* In₀.₇₅Ga₀.₂₅As₀.₈₁₂₅Sb₀.₁₈₇₅/Al₀.₈₇₅In₀.₁₂₅Sb heterostructure on a (001) InAs substrate: HSE06 with spin–orbit coupling electron barrier from the first layer into the second 1.26 eV, hole barrier from the first layer into the second -0.113 eV, theoretical first layer's gap 0.164 eV, theoretical second layer's gap 1.32 eV